With DFT (r2SCAN), we obtain for a Ge vacancy near the SiO2/strained Si0.5Ge0.5(001) interface (in-plane lattice parameter of Si) (4.9 angstroms inside the Si0.5Ge0.5 from interface 2, at a site with 2 Ge and 2 Si bonds) (remark: one site in one model; one charge is only metastable; not converged with the cell's size; the same calculation in HSE06 missed its lab check) a transition level above valence band of Si0.5Ge0.5 (+1/0) of -0.34 eV and a transition level above valence band of Si0.5Ge0.5 (0/-1) of -0.04 eV.